Calculated properties

MgZr3N in C2/m; DFT-r2SCAN; bare Drude plasma energy 2.11 eV; lowest bare plasma energy over all polarisations 1.78 eV; lowest bulk plasmon energy 14.19 eV; solar absorptance αs (opaque) 45 %; visible light transmittance of a 10 nm film 24 %; width of the hyperbolic region 0.00 eV
Cs2RbTbCl6 in P21/c; r²SCAN+rVV10 (remark: 4f levels left out); theoretical band gap 5.9 eV
beta-HfNi3; DFT-r2SCAN; dNN(Ni–Ni) 2.43 Å; shortest Hf–Ni bond length 2.62 Å
Nb6Mo3Fe in P21/m; DFT-r2SCAN; 4d-projected electron count per Nb site in the occupied bands 4.2; centroid of the occupied Nb 4d PDOS (EF = 0) -2.06 eV; 4d-projected electron count per Mo site in the occupied bands 5.3; centroid of the occupied Mo 4d PDOS (EF = 0) -2.07 eV; 3d-projected electron count per Fe site in the occupied bands 6.7; centroid of the occupied Fe 3d PDOS (EF = 0) -2.25 eV
CuGe2P3 in Cc; r²SCAN shifted to the HSE06 gap; theoretical absorption edge offset above Eg 0.58 eV; direct absorption onset at α = 10 μm⁻¹ 1.88 eV; α_dir(589 nm) 25 per μm; maximum theoretical PV efficiency for a 0.5-micrometer-thick absorber (direct absorption only) 13.2 %
Hf4Mn2In5 in P2/m; DFT-r2SCAN; 5d-projected electron count per Hf site in the occupied bands 3.1; centroid of the occupied Hf 5d PDOS (EF = 0) -2.14 eV; 3d-projected electron count per Mn site in the occupied bands 5.7; centroid of the occupied Mn 3d PDOS (EF = 0) -2.45 eV; 5s-projected electron count per In site in the occupied bands 1.1; centroid of the occupied In 5s PDOS (EF = 0) -6.02 eV
Ba2ZrS4 in I4/mmm; r²SCAN+rVV10 shifted to the HSE06 gap; refractive index extrapolated to infinite wavelength 2.52; ion-clamped dielectric constant 6.37; RI at 589 nm 2.79; long-wavelength Δn 0.030; Δn(589 nm) 0.024; direct absorption onset at α = 1 μm⁻¹ 1.67 eV
LaAu4Al in Cmmm; DFT-r2SCAN; ε2^inter(3 eV) 7.3; ε2^inter(5 eV) 7.3